Computed values

Compound, Case, Method, Remark, "H binding energy at fixed charge state q = +2 (free-atom reference, positive = bound) [eV]", Binding energy relative to an isolated H atom (positive if bound) with the Fermi level at the 4H-SiC valence band maximum [eV]
"Si-site vacancy with H added, near the interface of SiO₂ on the polar faces of 4H-SiC", "at a depth of 0.7 Å in 4H-SiC, measured from interface 1 between its Si face (0001) and SiO₂", hybrid DFT (HSE06), one site in one model; the defect moves or rebonds away from this site; includes a wider rearrangement of the stack; the passivant doesn't stay bonded at the defect; its depth differs with its charge; not checked against measurements, 1.81, 2.95